DFT results

At the r²SCAN's bands fitted to HSE06's (with spin-orbit coupling) level, F4 La1 Tl1 (P4/mmm) shows a band gap used in the calculation (HSE06 with spin-orbit coupling) of 4.94 eV.
According to r²SCAN's bands fitted to HSE06's (with spin-orbit coupling), Ga1 Mg2 N4 P1 (Pmn2₁) has a band gap used in the calculation (HSE06 with spin-orbit coupling) of 4.05 eV.
According to r²SCAN's bands fitted to HSE06's (with spin-orbit coupling), Rb2Sn2O3 (I213) has a band gap used in the calculation (HSE06 with spin-orbit coupling) of 1.93 eV.
At the r²SCAN's bands fitted to HSE06's (with spin-orbit coupling) level, ScNbNi2Sn2 (R3m) shows a band gap used in the calculation (HSE06 with spin-orbit coupling) of 0.60 eV.
At the r²SCAN's bands fitted to HSE06's (with spin-orbit coupling) level, Cd1 Mg1 S2 (P-4m2) shows a band gap used in the calculation (HSE06 with spin-orbit coupling) of 3.12 eV.
According to r²SCAN's bands fitted to HSE06's (with spin-orbit coupling), Nb2 Te9 (P-1) (temperature: 300, bands: hse06, carriers: holes, doping: 19) has a band gap used in the calculation (HSE06 with spin-orbit coupling) of 0.91 eV.
According to r²SCAN's bands fitted to HSE06's (with spin-orbit coupling), CdI2-type ZrSe₂ (temperature: 900, bands: hse06, carriers: electrons, doping: 19) has a band gap used in the calculation (HSE06 with spin-orbit coupling) of 0.66 eV.
According to r²SCAN's bands fitted to HSE06's (with spin-orbit coupling), Be1 Cd1 S2 (Pna2₁) has a band gap used in the calculation (HSE06 with spin-orbit coupling) of 3.62 eV.
At the r²SCAN's bands fitted to HSE06's (with spin-orbit coupling) level, rock-salt YN (Fm-3m) shows a band gap used in the calculation (HSE06 with spin-orbit coupling) of 1.07 eV.
According to r²SCAN's bands fitted to HSE06's (with spin-orbit coupling), As1 Ca1 Cu1 (P6₃/mmc) has a band gap used in the calculation (HSE06 with spin-orbit coupling) of 0.47 eV.
According to r²SCAN's bands fitted to HSE06's (with spin-orbit coupling), ZrGeO4 (I41/a) has a band gap used in the calculation (HSE06 with spin-orbit coupling) of 5.77 eV.
At the r²SCAN's bands fitted to HSE06's (with spin-orbit coupling) level, Ag2CdGeS4 (Pmn21) shows a band gap used in the calculation (HSE06 with spin-orbit coupling) of 1.77 eV.
At the r²SCAN's bands fitted to HSE06's (with spin-orbit coupling) level, Cd4 S1 Te3 (Pmm2) shows a band gap used in the calculation (HSE06 with spin-orbit coupling) of 1.15 eV.
According to r²SCAN's bands fitted to HSE06's (with spin-orbit coupling), Cd4 Se5 Zn1 (I-4) (temperature: 900, bands: hse06, carriers: electrons, doping: 19) has a band gap used in the calculation (HSE06 with spin-orbit coupling) of 1.53 eV.
At the r²SCAN's bands fitted to HSE06's (with spin-orbit coupling) level, wurtzite CdS (P6₃mc) (temperature: 900, bands: hse06, carriers: holes, doping: 19) shows a band gap used in the calculation (HSE06 with spin-orbit coupling) of 2.21 eV.
According to r²SCAN's bands fitted to HSE06's (with spin-orbit coupling), Ag2BiO3 (Pnn2) has a band gap used in the calculation (HSE06 with spin-orbit coupling) of 1.70 eV.
According to r²SCAN's bands fitted to HSE06's (with spin-orbit coupling), orthorhombic Bi₂Se₃ (Pnma) has a band gap used in the calculation (HSE06 with spin-orbit coupling) of 0.99 eV.
According to r²SCAN's bands fitted to HSE06's (with spin-orbit coupling), Ga1 Na1 O2 (Pna2₁) has a band gap used in the calculation (HSE06 with spin-orbit coupling) of 4.69 eV.
At the r²SCAN's bands fitted to HSE06's (with spin-orbit coupling) level, C1 Mg1 N2 (R-3m) shows a band gap used in the calculation (HSE06 with spin-orbit coupling) of 5.08 eV.
At the r²SCAN's bands fitted to HSE06's (with spin-orbit coupling) level, Mg3 Se1 Te2 (Cc) shows a band gap used in the calculation (HSE06 with spin-orbit coupling) of 2.98 eV.
At the r²SCAN's bands fitted to HSE06's (with spin-orbit coupling) level, alpha-Bi₂Te₃ shows a band gap used in the calculation (HSE06 with spin-orbit coupling) of 0.09 eV.
According to r²SCAN's bands fitted to HSE06's (with spin-orbit coupling), RbLaS4 (P4/nbm) (temperature: 900, bands: hse06, carriers: holes, doping: 19) has a band gap used in the calculation (HSE06 with spin-orbit coupling) of 2.31 eV.
At the r²SCAN's bands fitted to HSE06's (with spin-orbit coupling) level, Al1 Bi2 Br1 Se4 (C2/m) shows a band gap used in the calculation (HSE06 with spin-orbit coupling) of 1.56 eV.
According to r²SCAN's bands fitted to HSE06's (with spin-orbit coupling), Au1 Cd1 Cu1 Si1 Te4 (I-4) has a band gap used in the calculation (HSE06 with spin-orbit coupling) of 0.88 eV.
According to r²SCAN's bands fitted to HSE06's (with spin-orbit coupling), Hg2 S3 Zn1 (Cmc2₁) has a band gap used in the calculation (HSE06 with spin-orbit coupling) of 1.25 eV.
According to r²SCAN's bands fitted to HSE06's (with spin-orbit coupling), Sr5Sn2P6 (Pbam) has a band gap used in the calculation (HSE06 with spin-orbit coupling) of 1.02 eV.
At the r²SCAN's bands fitted to HSE06's (with spin-orbit coupling) level, Ag2MgSiSe4 (I-42m) shows a band gap used in the calculation (HSE06 with spin-orbit coupling) of 1.77 eV.
At the r²SCAN's bands fitted to HSE06's (with spin-orbit coupling) level, Mg1 O4 Te1 (P2/c) (temperature: 900, bands: hse06, carriers: holes, doping: 19) shows a band gap used in the calculation (HSE06 with spin-orbit coupling) of 3.65 eV.
At the r²SCAN's bands fitted to HSE06's (with spin-orbit coupling) level, BeP2 (C2/c) shows a band gap used in the calculation (HSE06 with spin-orbit coupling) of 1.52 eV.
At the r²SCAN's bands fitted to HSE06's (with spin-orbit coupling) level, GaAl4Sb5 (Imm2) shows a band gap used in the calculation (HSE06 with spin-orbit coupling) of 1.36 eV.
At the r²SCAN's bands fitted to HSE06's (with spin-orbit coupling) level, Al3 As2 Cu1 Se2 (P-4m2) shows a band gap used in the calculation (HSE06 with spin-orbit coupling) of 1.97 eV.
At the r²SCAN's bands fitted to HSE06's (with spin-orbit coupling) level, Cd1 Mg1 Se1 Te1 (R3m) shows a band gap used in the calculation (HSE06 with spin-orbit coupling) of 1.62 eV.